{"compound": "Na3KH4", "space_group": "Pm-3m", "method": "MS2", "remark": "doubtful: it includes the strain energy of another functional's geometry", "mixing energy relative to NaH and KH in the Fm-3m structure [meV atom⁻¹]": 54.55}